Calculated properties

At the r²SCAN level, a hydrogen–gallium defect pair (H$_\text{i}$–Ga$_\text{Al}$) in 2H-aluminum nitride (charge +1, atom: Ga with 4 N at 1.93 to 1.95 Å, part of the defect) shows a ground-state partial charge on gallium from Bader analysis of 1.61 e.
According to transition-state theory on rev-vdW-DF2//r²SCAN+rVV10, the reaction O-H* + MoO2Cl2 → O-MoO2Cl* + HCl at a full inhibitor layer of aniline (bound by aniline + OH* → C6H6N* + H2O; 2.3 per nm²), less one molecule per cell, on hydroxylated m-ZrO$_2$($\bar{1}$11) slab carrying 4.5 bridging OH per nm² (1.33 nm² cell, gas at 10 Pa) (remark: not checked against measurements; no saddle was found; the products lie above the transition state; with estimated vibrations) has a base-10 logarithm of the per-site net rate in s⁻¹ at 250 °C, assuming no competing reactions of 4.2, a base-10 logarithm of the per-site net rate in s⁻¹ at 400 °C, assuming no competing reactions of 4.2 and a base-10 logarithm of the per-site net rate in s⁻¹ at 550 °C, assuming no competing reactions of 4.1.
According to ωB97X-D3(BJ), the gas-phase reaction HfCpCl3 + HOSiH2OSiH2OH → Hf(OSiH2OSiH2OH)Cl3 + CpH (second reactant: a molecular model of a pair of neighbouring silanols; surface modeled: silica) (remark: another of the model's groups binds in the highest saddle, which may lie too low) has an activation entropy at 298 K and 1 bar relative to the separated reactants on the singlet surface of -228.3 J/(mol K) and a zero-point energy correction to the activation enthalpy from separated reactants (singlet pathway) of -9.4 kJ/mol.
According to binary-encounter-Bethe (BEB) theory on Hartree-Fock orbitals with an ωB97M-V threshold, gaseous Se(NH2)(OiPr) (name: amido(isopropoxo)selenium) (remark: not checked against measurements) has an electron-impact total ionization cross section (TICS) at 70 eV of 15.5 Å², an electron-impact total ionization cross section (TICS) at 100 eV of 15.2 Å², an electron-impact total ionization cross section (TICS) at 200 eV of 12.1 Å², an electron-impact total ionization cross section (TICS) at 500 eV of 7.15 Å² and an electron-impact total ionization cross section (TICS) at 1000 eV of 4.34 Å².
At the r²SCAN-D4//ωB97X-D3(BJ) level, the gas-phase dissociation InBr3(PMe3) → InBr3 + PMe3 (remark: not checked against measurements) shows a bond dissociation energy D_0 of 1.48 eV.
According to rev-vdW-DF2, the reaction Si2H6* → SiH3SiH2* + H* on Ru(0001) precovered with 11.8 O per nm² (1.02 nm² cell) (remark: not checked against measurements; it may split as it lands) has a reaction energy with each species adsorbed separately of -0.67 eV.
According to r²SCAN (VASP), W_Al at the (111) APB in scandium trialuminide (Al$_3$Sc) in Pm$\bar{3}$m (with a shift of 1/2[1-10]) (remark: not checked against measurements) has an E$_{seg}$ at the site nearest the fault plane, negative for binding of -0.049 eV, an E$_{seg}$ at the most stable site near the fault, negative for binding of -1.020 eV and a change in the fault energy per 1% of sites (of the Al sites, estimated for a dilute random solution) of -9.7 mJ/m².
At the PBEsol + dilute-defect thermodynamics level, rhodium silicide (RhSi) in Pnma (0.2 at.% excess Rh) (remark: the same calculation in r2SCAN missed its lab check on diffusion in compounds) shows a c-axis effective activation energy for diffusion mediated by Si vacancies at 300 °C, E$_f$ + E$_m$ of 2.46 eV and a Q$_{eff}$ (Si interstitial, ∥ c, 300 °C), formation plus migration of 4.97 eV.
According to rev-vdW-DF2//r²SCAN+rVV10, the reaction MoO2Br2 → MoO2Br* + Br* at a full inhibitor layer of bis(dimethylamino)dimethylsilane (bound by SiMe2(NMe2)2 → SiC6H17N2* + ½ H2; 2.0 per nm²) on bare Mo(110) (1.54 nm² cell) (remark: not checked against measurements; from a constrained structure, not a true saddle; the inhibitors move aside, over an unknown barrier; the top may be a constrained point on the way into the layer) has an energy of the transition state with respect to the separated reactants of -0.90 eV.
According to r²SCAN+rVV10, the reaction Si-H + HF → Si-F + H2 of one molecule with one Si-H bond in a-SiN:H with 20 at.% H (Si$_{44}$N$_{62}$H$_{26}$ model) (at one 1.47 Å bond picked as typical, with the attacked Si bonded to H at 1.47, N at 1.72, N at 1.75 and N at 1.85 Å, and the leaving H to 1 Si) (remark: this method missed its lab check on reaction energies; the glass is a bond-switching model) has a net reaction energy (zero at infinitely separated molecule and glass, byproduct evolved as free gas, exothermic negative) of -1.42 eV.
According to rev-vdW-DF2, one Zn atom on free-standing monolayer 1H-NbS2 with two S vacancies, one in each face and as close as they can be (where it lands) (remark: the same calculation in r2SCAN+rVV10 missed its lab check) has an absolute out-of-plane displacement from the sheet mid-plane of 1.99 Å.
According to r²SCAN, an O atom (bonded to 2 In and 1 Ga; 3.64 Å from the defect) at an O vacancy holding one H (charge -1; as H on metal; the missing O was bonded to 3 In and 1 Ga; nearest metals Ga at 1.7 Å, In at 1.8 Å, In at 2.5 Å, Ga at 3.6 Å and Ga at 3.7 Å) in a-InGaO (In:Ga = 1:1) (remark: not checked against measurements; a learned potential made the glass; metals trap two of the electrons, and in HSE06 such forms are almost never as stable as charge +1; without the cell's charged background, about 0.2 eV higher per unit of positive charge; with the core hole its sign may differ) has a ΔE$_B$(O 1s, initial state) with respect to the pristine-film O average of 0.04 eV and a change in the atom's initial-state O 1s binding energy on introducing the defect of 0.03 eV.